Formula, Space group, Functional, Remark, Mean electronic relative permittivity, Long-wavelength refractive index (mean over directions)
cubic Zr4Rh4SbAs3, P-43m, GAM, doubtful, 17.70, 4.207